formula & symmetry & theory & remark & result \\
\hline
Pt$_6$Si$_5$(001)/GaS(0001) & - & r2SCAN+rVV10 & this method failed a lab check: work of separation & work of interfacial separation 0.854 J m-2 \\
CaF$_2$(111)/TiO$_2$(101) (I4$_1$/amd) & - & r2SCAN+rVV10 & - & work of interfacial separation 0.654 J m-2; minimum atom–atom distance between film and substrate 2.03 Å; interfacial dipole energy -1.27 eV \\
Al$_{0.9}$In$_{0.1}$O$_{1.5}$ on top of 4H-SiC & - & r2SCAN with hybrid band edges & a learned potential made the glass; this method failed a lab check: barrier for electrons & electron injection barrier -0.181 eV \\
P21/c TaON(100) on I-42m Zr3GeO8(001) & - & r2SCAN+rVV10 with HSE06 band edges & - & valence band step from Zr$_3$GeO$_8$ to TaON 1.22 eV; conduction band step from Zr$_3$GeO$_8$ to TaON -1.41 eV \\
Y$_4$C$_5$(100)/Li$_2$S(110) & - & r2SCAN+rVV10 & - & minimum atom–atom distance between film and substrate 2.19 Å; interfacial dipole energy 0.210 eV \\
In$_2$O$_3$(100)/trigonal SiO$_2$(10$\bar{1}$1) interface, fit 2 & - & r2SCAN+rVV10 with HSE06 band edges & - & valence band step from SiO$_2$ to In$_2$O$_3$ 2.46 eV; conduction band step from SiO$_2$ to In$_2$O$_3$ -2.80 eV \\
Mo(100)/BaNiF$_6$(10$\bar{1}$0) interface & - & r2SCAN+rVV10 with HSE06 band edges & this method failed a lab check: a barrier's change between two metals on one substrate & n-SBH 0.374 eV; p-SBH 3.61 eV \\
V$_2$AlC(0001)/GaF$_3$(0001) interface & - & r2SCAN+rVV10 with HSE06 band edges & this method failed a lab check: a barrier's change between two metals on one substrate & n-SBH 1.21 eV; p-SBH 6.55 eV \\
In(001)/YF$_3$(010) & - & r2SCAN+rVV10 & this method failed a lab check: work of separation & work of interfacial separation 0.260 J m-2 \\
P42/mnm RuO2(100) on Cmcm ZrSi2(001) & - & r2SCAN+rVV10 & - & work of interfacial separation 3.66 J m-2; minimum atom–atom distance between film and substrate 1.66 Å; contact potential V$_c$ 1.31 eV \\
IrO$_2$(100)/Sr$_2$Ta$_2$O$_7$(010) & - & r2SCAN+rVV10 & this method failed a lab check: work of separation & work of interfacial separation 0.754 J m-2 \\
HfSiS(001)/LiCl(100) interface & - & r2SCAN+rVV10 with HSE06 band edges & this method failed a lab check: a barrier's change between two metals on one substrate & n-SBH 4.11 eV; p-SBH 3.78 eV \\
Ti$_3$Al(10$\bar{1}$0)/CaO(100) & - & r2SCAN+rVV10 & - & minimum atom–atom distance between film and substrate 1.96 Å; interfacial dipole energy 2.59 eV \\
Nb2CoB2 & P4/mbm & r2SCAN & - & average volume per atom 11.3 Å3/atom \\
NaCl(100)/InPS$_4$(100) & - & r2SCAN+rVV10 & - & work of interfacial separation 0.117 J m-2; minimum atom–atom distance between film and substrate 3.19 Å; interfacial dipole energy 0.0957 eV \\
PbSn$_3$O$_8$ & P2/m, no. 10 & r2SCAN & - & average volume per atom 12.6 Å3/atom \\